Simulation summary

hydrogenated a-SiCN containing 21 atom % H (Si$_{46}$N$_{32}$C$_{26}$H$_{28}$ supercell), reaction Si-H + NH3 → Si-NH2 + H2 of one molecule with one Si-H bond, one typical bond, r(Si–H) = 1.47 Å, CN(attacked Si) = 1 H + 2 N + 1 C, CN(leaving H) = 1 Si by PBE0-D3(BJ) on r2SCAN+rVV10 geometries (remark: barely checked against measurements; the glass is a bond-switching model; other bonds change too; this glass's gap and easiest reactions may be those of defects; probably about 0.2 eV too low, to judge by coupled cluster on molecules; the highest of 2 saddles) -> ΔE‡ (relative to the separated gas molecule and glass) 1.94 eV, reaction barrier measured from the molecule's most stable state beside the bond 1.74 eV